First-principles data

Crystal, Symmetry, Case, Method, Remark, Isotropic ⁶⁹Ga hyperfine coupling a [MHz], Axial ⁶⁹Ga hyperfine coupling b (A∥ = a + 2b) [MHz]
wurtzite GaN, P63mc, "P on N's site next to interstitial F, charge 0, spin 1/2, about Cs symmetry, nucleus: Ga with 3 N at 1.91 to 1.93 Å and 1 P at 2.27 Å, 2.27 Å from the atom with the most spin", r2SCAN on HSE06 geometries, this charge is never the stable one; the isotropic part lacks core polarization; in a test radical the isotropic part was over 25% off the all-electron value, 104, 53.4